{"formula": "RbK2ScCl6", "sg": "R-3", "case": "+1.5% [11-20] uniaxial strain, lateral dimensions fixed", "xc": "DFT-LDA", "E_strained − E_unstrained [meV per atom]": 0.806, "uniaxial stress σ (positive in tension) [GPa]": 0.569}